DFT results

We ran GGA-PBEsol on GaAlSb2 (space group P3m1) and found that its unit cell dimension a is 4.330 angstrom, its unit cell dimension c is 7.129 angstrom, its ρ_calc is 4.881 g/cm^3, its mean nearest-neighbour distance is 2.655 angstrom and its min. internuclear distance is 2.654 angstrom.

When Ga3AlN4 (space group P3m1, no. 156) is calculated with GGA-PBE, the unit cell dimension a is 3.195 angstrom, the unit cell dimension c is 10.39 angstrom, the ρ_calc is 5.282 g/cm^3, the mean nearest-neighbour distance is 1.942 angstrom and the min. internuclear distance is 1.906 angstrom.

We ran r²SCAN on a Sn dopant on a Ga site (Sn_{Ga}) (site 2 of 4) in Ga2AlSb3 (space group Pm, no. 6) (1 in 8) and found that its unit cell dimension a is 7.619 angstrom, its unit cell dimension b is 4.400 angstrom, its unit cell dimension c is 10.72 angstrom, its doped-site bond distance d_avg, averaged over the 4 nearest neighbours is 2.845 angstrom and its volume change per atom is 2.922 %.

When MnVO4 (space group Cmcm) is calculated with LDA, the unit cell dimension a is 5.472 angstrom, the unit cell dimension b is 8.116 angstrom, the unit cell dimension c is 5.638 angstrom, the ρ_calc is 4.506 g/cm^3, the mean nearest-neighbour distance is 1.727 angstrom and the average distance from Mn to its 6 nearest neighbors is 1.888 angstrom.